First-principles data

Task: estimate the CHGNet 0.3.0 (machine-learned potential) result for MgBi<sub>2</sub>O<sub>4</sub> (C2/m).
Answer: mean atomic volume 15.3 Å³ per atom

Task: estimate the HSE06 result for Ta<sub>2</sub>NbCN<sub>2</sub> (Pm).
Answer: lowest Γ-point phonon frequency excluding acoustic modes (imaginary reported as negative) 138.1 1/cm